First-principles data

GGA-PBEsol gives the band of the scissor of SbH2 bonded to Ge (one mode per cell) at the reacting site after the step SbH3(g) → SbH2* + H* (at the two atoms of one dimer (bare Ge and bare Ge)) on Si(001)-(2×1) slab with the remaining surface sites passivated by hydrogen (2.4 nm² cell) (remark: not checked against measurements; the product may have lower forms; rough, from few k-points) an in-plane IR intensity per cell (x + y) of 40 km/mol.

GGA-PBEsol predicts that the band of the bend of CH bonded to two C and Hf (mixed with the C-C stretch of CH bonded to two C and Hf; the highest in wavenumber of 5 such; 2 modes per cell) at the reacting site after the step N-H* + HfCp(NMe2)3 → N-Hf(C5H5)(NMe2)2* + HNMe2 on β-Si3N4(0001) with 6.0 NH2 and 6.0 NH per nm² (1.5 nm² cell) (remark: not checked against measurements; the product may have lower forms) has an infrared intensity I$_⊥$ (per cell, field perpendicular to the surface plane) of 0.4 km/mol.

r2SCAN+rVV10 predicts that the band of the antisymmetric C-H stretch of CH3 bonded to N (the 3rd highest in wavenumber of 3 such; 2 modes per cell) at the reacting site after the step O-H* + O-Hf(C5H5)(NMe2)2* → (O)2Hf(C5H5)(NMe2)* + HNMe2 (earlier: HfCp(NMe2)3 binds at O-H and loses NMe2 as HNMe2) on amorphous SiO$_2$ with a surface OH density of 4.1 nm⁻² (1.5 nm² cell) (remark: not checked against measurements; one small patch, and a learned potential made the glass; the product may have lower forms) has an infrared intensity I$_⊥$ (per cell, field perpendicular to the surface plane) of 9.4 km/mol.